First-principles data

When RuIrO4 (Cmmm) (uniaxial strain ε = +3% along [010]) is calculated with PET-OMat-S (machine-learned potential), the volume is 11.0 Å^3/atom.

We ran r2SCAN+D3(BJ) on C10H16O5 (P1) (under an applied pressure of 0.5 GPa) and found that its lowest zone-center optical phonon frequency (negative if imaginary) is 63.85 cm^-1.

We ran r2SCAN+SOC on Hf3Si5Ge (C2) (lattice parameters set to Ti3Si5Ge values) and found that its average DOS within approximately ±0.2 eV of the Fermi level is 0.306 states/eV per atom.

We ran AFQMC on LiGaSe2 (P-4m2) and found that its atomization energy per atom is 3.504 eV per atom.